DFT results

* Mo(321) with adsorbed CH3C(CH2)(CH3)N: rev-vdW-DF2 shortest bond from adsorbate C to surface Mo 2.26 Å, shortest bond from adsorbate H to surface Mo 2.07 Å, shortest bond from adsorbate N to surface Mo 2.09 Å, C-H bond length within the adsorbate 1.14 Å, longest C-C bond length within the adsorbate 1.56 Å, C-N bond length within the adsorbate 1.50 Å
* 1,3-dimethylimidazol-2-ylidene adsorbed on bare β-Mo2N(001), molecularly adsorbed at 0.69 per nm²: r2SCAN+rVV10 (remark: the surface is metastable, as it has a lower form) shortest bond from adsorbate C to surface Mo 2.03 Å, shortest bond from adsorbate N to surface Mo 2.27 Å, largest change in C-N bond length on adsorption 0.120 Å